DFT results

Crystal; Space group; Case; Theory; Remark; Magnetic moment [μB/atom]; measured
Heusler TiCo2Al; Fm-3m, No. 225; -; LDA+SOC; -; 0.16; saturation moment per atom 0.185 μB (L2_1 Heusler)
Fe2Co; P-3m1; -; vdW-DF2; -; 2.27; -
CrSn2; P6222, No. 180; +1.5% biaxial strain in the (0001) plane; optB88-vdW; -; 0.83; -
OsS2Cl12; C2/m, No. 12; on the lattice of OsS2Br12; DFT-HSE06; -; 0.13; -
FeTe; P63/mmc; -; DFT (LDA); -; 1.15; -
VPd6In; P4/mmm, No. 123; at 5 GPa; r2SCAN+D3(BJ); -; 0.14; -
Fe3Cu2Co2; C2/m, No. 12; on the lattice of Ru3Cu2Co2; DFT-PBEsol; -; 1.58; -
CoNiAl; P3m1, No. 156; -; DFT-PBEsol; -; 0.58; -
NbCoNiAl; F-43m, No. 216; -; PBEsol+SOC; doubtful; 0.13; -
NaLi2CrF6; R-3, No. 148; on the lattice of NaLi2MoF6; DFT-PBEsol; -; 0.30; -
TaMn2In; P4/mmm, No. 123; -; DFT-r2SCAN; -; 1.35; -
V2FePt9; P4/mmm, No. 123; -; r2SCAN+rVV10; -; 0.62; -
Pt6Mn5Fe; C2/m, No. 12; -; DFT-HSE06; not the ground state; 2.19; -
Fe2AgIn3; P4/mmm, No. 123; -; PBEsol+SOC; -; 0.68; -
Mg2ScNi9; R-3m, No. 166; -1% biaxial strain in the (0001) plane; DFT-r2SCAN; -; 0.23; -
RbIrF6; R-3m, No. 166; on the lattice of KIrF6; DFT (LDA); -; 0.25; -
Co3PdNi2; P3m1, No. 156; -; DFT-PBEsol; -; 1.10; -
MgV2O4; I41/amd, No. 141; at 2.5 GPa; BLYP; -; 0.00; -
Mn2Ni3; I4/mmm, No. 139; -; BEEF-vdW; not the ground state; 1.81; -
MnRh2SeO8; P2/m, No. 10; -; DFT-r2SCAN; -; 0.25; -
MnPtPd2; P4/mmm, No. 123; -; PBEsol+SOC; -; 1.04; -
MnCo; Pm-3m, No. 221; +3% uniaxial strain along [001]; PBEsol+SOC; -; 2.00; -
MnFe2Si; P42/mmc, No. 131; -; optPBE-vdW; -; 0.75; MnFe2Si (L21, Fm-3m): saturation moment per atom 0.44 μB (spontaneous magnetisation at 4.2 or 5 K)
Gd3Ga5O12; Ia-3d; -; PBEsol+U; -; 1.05; -
bcc Fe; Im-3m; -; DFT-PBEsol; -; 2.09; saturation moment per atom 2.22 μB (bulk)
SrCu2NiF8; P2/m, No. 10; -; SOGGA; not the ground state; 0.33; -
Fe2Mn3Pt; P-3m1, No. 164; -3.6% biaxial strain in the (0001) plane; DFT-PBEsol; -; 1.79; -
BaLaNiRuO6; I-4, No. 82; -; DFT-HSE06; doubtful: the run may have ended in a false, metastable or unconverged electronic or spin state; 0.30; -
PdCo2PtIn2; P3m1, No. 156; -; HSE12s; doubtful: the cells may differ in a second way, such as a distortion that only some of them made, so their differences needn't come from the stated change; 0.66; -
NdCu2BiO2Se2; P4mm, No. 99; -; HISS; -; 0.38; -
FePtNi4; Cmmm, No. 65; +4.5% biaxial strain in the (100) plane; DFT-PBEsol; -; 0.97; -
PuRu2Si2; Fmmm; -; DFT-r2SCAN; not the ground state; 0.00; -